DFT results

NO/HfN(100), Hf/N-terminated surface, slab cell with a surface area of 1.03 nm² | rev-vdW-DF2 (remark: not checked against measurements) | average binding energy per adsorbate at 1.0 per nm², with negative meaning bound: -2.98 eV | average binding energy per adsorbate at 1.9 per nm², with negative meaning bound: -2.97 eV | average binding energy per adsorbate at 2.9 per nm², with negative meaning bound: -2.97 eV | average binding energy per adsorbate at 3.9 per nm², with negative meaning bound: -2.88 eV | average binding energy per adsorbate at 4.9 per nm², with negative meaning bound: -2.72 eV
zinc-blende aluminum arsenide (F$\bar{4}$3m), $\mathrm{Zn_{i}}$, charge state +2, free-carrier scattering neglected, defect concentration 1 × 10²⁰ cm⁻³ | r2SCAN + T-matrix and Boltzmann transport (remark: this method missed its lab check on dopants that give free carriers; the defect's scattering is probably a little low) | drop in κ$_{lat}$ at T = 300 K: 62 % | Δ(1/κ) at 300 K: 16 m K/kW